Calculated properties

When NbRuCu2 [P4/mmm, #123] is calculated with DFT (PBEsol), the heat of formation is 0.00 eV/atom.
We ran MACE-MPA-0 (machine-learned potential) on aluminium monoxycarbide [P-4m2, #115] and found that its heat of formation is -1.34 eV/atom.